Computed values

According to HSE06 with spin–orbit coupling, conduction electrons in triclinic AuSeO3 (P-1) has a S at carrier concentration 1e+18 cm⁻³ and T = 900 K of -787 μV/K, a S at carrier concentration 1e+19 cm⁻³ and T = 900 K of -589 μV/K, a S at carrier concentration 1e+20 cm⁻³ and T = 900 K of -390 μV/K and a S at carrier concentration 1e+21 cm⁻³ and T = 900 K of -192 μV/K.